First-principles data

Calculations on Zn2Ga4Al (R-3m, rhombohedral) with r2SCAN meta-GGA yield an Im ε_inter at ħω = 3 eV of 5.5 and an Im ε_inter at ħω = 5 eV of 1.1.

Calculations on Tl2MnBr4Cl (P4/mmm) with r2SCAN+U+rVV10 yield an Im ε_inter at ħω = 0.5 eV of 0.10, an Im ε_inter at ħω = 0.75 eV of 0.84, an Im ε_inter at ħω = 1 eV of 4.1, an Im ε_inter at ħω = 1.25 eV of 4.3, an Im ε_inter at ħω = 1.5 eV of 1.2 and an Im ε_inter at ħω = 2 eV of 0.40.

With r2SCAN meta-GGA, we obtain for Sc2Zr3Ni2 (C2/m, monoclinic) an Im ε_inter at ħω = 0.5 eV of 65, an Im ε_inter at ħω = 0.75 eV of 51, an Im ε_inter at ħω = 1 eV of 39, an Im ε_inter at ħω = 1.25 eV of 32, an Im ε_inter at ħω = 1.5 eV of 30 and an Im ε_inter at ħω = 2 eV of 23.

Calculations on Ba2Pt4In3 (Cmce, orthorhombic) with r2SCAN meta-GGA yield an Im ε_inter at ħω = 3 eV of 11 and an Im ε_inter at ħω = 5 eV of 6.5.

With r2SCAN meta-GGA, we obtain for Sc3Pd4Ge4 (Immm, orthorhombic) an Im ε_inter at ħω = 0.5 eV of 27, an Im ε_inter at ħω = 0.75 eV of 20, an Im ε_inter at ħω = 1 eV of 15, an Im ε_inter at ħω = 1.25 eV of 23, an Im ε_inter at ħω = 1.5 eV of 25 and an Im ε_inter at ħω = 2 eV of 21.

With r2SCAN meta-GGA, we obtain for MnRuIr2 (I4/mmm, tetragonal) an Im ε_inter at ħω = 3 eV of 29 and an Im ε_inter at ħω = 5 eV of 7.7.

Calculations on ordered ScMg1.5Zn1.5 (Pm, monoclinic) with r2SCAN meta-GGA yield an Im ε_inter at ħω = 3 eV of 12 and an Im ε_inter at ħω = 5 eV of 6.6.

With r2SCAN meta-GGA, we obtain for Sc6CoGa2 (P-62m, hexagonal) an Im ε_inter at ħω = 0.5 eV of 44, an Im ε_inter at ħω = 0.75 eV of 27, an Im ε_inter at ħω = 1 eV of 26, an Im ε_inter at ħω = 1.25 eV of 25, an Im ε_inter at ħω = 1.5 eV of 20 and an Im ε_inter at ħω = 2 eV of 16.